First-principles data

Within HSE, substitutional Al neighboring substitutional S in diamond cubic Si [Fd-3m, No. 227] (charge 0, spin 1/2, about Cs symmetry, nucleus: S with 2 Si at 2.30 Å and 1 Al at 2.43 Å, part of the defect, 2.76 Å from the atom with the most spin) (remark: the isotropic part lacks core polarization) is found to have an isotropic ³³S hyperfine coupling a of 174 MHz and an axial ³³S hyperfine coupling b (A∥ = a + 2b) of 2.27 MHz.
Within PBEsol on HSE06 geometries, S on O's site in monoclinic HfO2 [P21/c] (charge -1, spin 1/2, on the O site with 3 Hf at a mean 2.08 Å, about C1 symmetry, nucleus: S with 3 Hf at 2.37 to 2.52 Å and 2 O at 2.66 to 2.70 Å, part of the defect, 2.39 Å from the atom with the most spin) (remark: the isotropic part lacks core polarization) is found to have an isotropic ³³S hyperfine coupling a of -2.47 MHz and an axial ³³S hyperfine coupling b (A∥ = a + 2b) of -0.20 MHz.
Within r2SCAN on HSE06 geometries, a substitutional S impurity at the O site in alpha-quartz SiO2 [P3_221, No. 154] (charge +1, spin 1/2, about C1 symmetry, nucleus: S with 2 Si at 2.17 to 2.18 Å, part of the defect and with the most spin) (remark: the isotropic part lacks core polarization) is found to have an isotropic ³³S hyperfine coupling a of 56.2 MHz and an axial ³³S hyperfine coupling b (A∥ = a + 2b) of 78.3 MHz.
Within PBEsol on HSE06 geometries, a substitutional S impurity at the O site in bixbyite In2O3 (charge +3, spin 1/2, about C1 symmetry, nucleus: S with 1 O at 1.59 Å and 3 In at 2.51 to 2.63 Å, part of the defect and with the most spin) (remark: this charge is never the stable one; the isotropic part lacks core polarization) is found to have an isotropic ³³S hyperfine coupling a of 23.0 MHz and an axial ³³S hyperfine coupling b (A∥ = a + 2b) of 40.8 MHz.